Calculated properties

crystal	space group	case	method	result
LaCuAg3Si2	Amm2	(001) biaxial strain, ε = +1.5%	DFT-PBEsol	electronic density of states near the Fermi level (within about 0.2 eV) 0.337 states/eV per atom; mean in-plane normal stress in the tension-positive convention 1.599 GPa
Pd8InSn2	C2/m	in the Au8InSn2 lattice	DFT-PBEsol	nearest-neighbor distance averaged over all atoms 2.766 Å; mean distance between the palladium site and the 12 closest atoms 2.995 Å
Cu8SnGe	P422	-	DFT-PBEsol	average volume per atom 14.0 Å³/atom
MgCdZn4Te6	P3m1	-	TASK	hole eff. mass (directional harmonic avg.) 0.401 m_0
C5FeS5	C2/c	-	EV93	hole eff. mass (directional harmonic avg.) 2.349 m_0
NdAlSi2	P-3m1	-	HISS	electronic density of states near the Fermi level (within about 0.2 eV) 0.253 states/eV per atom; spin polarization around the Fermi energy -0.47 %; highest spin moment of any atom 3.036 μ_B
ScPt5Sb	P4/mmm	at 1.5 GPa	PET-OMat-S (machine-learned potential)	average volume per atom 17.5 Å³/atom
Nb2TaVSi4Sb4	I4mm	in the Nb2TaVGe4Sb4 lattice	DFT-r2SCAN	electronic density of states near the Fermi level (within about 0.4 eV) 0.252 states/eV per atom